Crystal  Space group  System  experiment  Functional  Remark  E$_{vac}$ − E$_{CBM}$ [eV]
(110)-oriented CaMgGe surface  F$\bar{4}$3m  film thickness 9.6 Å  -  WC  -  2.39
NaZnSb  -  (100) film, about 11 Å thick, with K for the outermost Na  -  DFT-HSE06  -  2.53
Ga4P2AsSb  R3m  (11-20) surface, 10.0 Å film  -  DFT-PBE  -  4.23
(11$\bar{2}$0)-oriented Cd$_{2}$Be$_{2}$S$_{3}$Te surface  P3m1  film thickness 7.8 Å  -  DFT-PBE  -  3.72
ZnSnO3  C2/m  (001) surface, 12.0 Å film  -  optB88-vdW  -  6.33
AlOCl (aluminium oxychloride)  Pmmn  2D slab, 1 layer thick  -  HSE06@PBE  -  1.51
PtSe$_{2}$ (platinum diselenide)  -  2D slab  -  DFT-PBEsol  -  4.39
(11$\bar{2}$0)-oriented TiGeCSi surface  P3m1  film thickness 7.3 Å  -  DFT-PBEsol  -  4.12
(110)-oriented zinc-blende SiGe surface  F$\bar{4}$3m  9.9 Å layer with hydrogen surface passivation  -  SCAN  -  3.38
2H-vanadium ditelluride  P6$_{3}$/mmc  2D slab, 4 monolayers  -  DFT-r2SCAN  -  4.87
ZrNCl (zirconium nitride chloride)  -  2D slab  -  DFT-r2SCAN  -  4.46
HfS3  P21/m  sheet, 1 layer  -  HSE06@PBE  -  4.43
(100)-oriented Ag$_{2}$GeS$_{3}$ surface  Cmc2$_{1}$  film thickness 5.8 Å  -  PBEsol+D3(BJ)  -  4.12
LiNbO3-type ZnGeO3  R3c  (11-20) surface, 10.2 Å film  -  HSE06@PBE  -  5.73
(11$\bar{2}$0)-oriented Al$_{3}$P$_{2}$As surface  P3m1  film thickness 5.9 Å  -  DFT-HSE06  -  4.98
GaSe (gallium(II) selenide)  -  2D slab  -  DFT-r2SCAN  -  3.49
SnOS  P213  (001) surface, 11.5 Å film  -  DFT-PBE  -  5.14
BiSbSe$_{2}$Te  R3m  2D slab, 2 monolayers  -  DFT (LDA)  -  5.08
r-BN  R3m  sheet, 4 layers  BN (cubic, F-43m): electron affinity = -0.3 eV  DFT-PBE  doubtful  1.40
(11$\bar{2}$0)-oriented Ge$_{2}$Si$_{3}$C$_{3}$Sn$_{2}$ surface  R3m  film thickness 3.6 Å  -  DFT-r2SCAN  -  4.08
Ga2Al3Sb4As  R3m  (11-20) surface, 4.3 Å film  -  DFT-PBE  -  3.73
rhombohedral LaAlO3  R-3c  (11-20) surface, 10.7 Å film  -  PBE+D3(BJ)  -  2.41
(110)-oriented B1 rubidium hydride surface  -  film thickness 12.6 Å  -  optB86b-vdW  -  1.39
SiO2  -  (10-10) film, about 7 Å thick  -  revPBE  -  5.25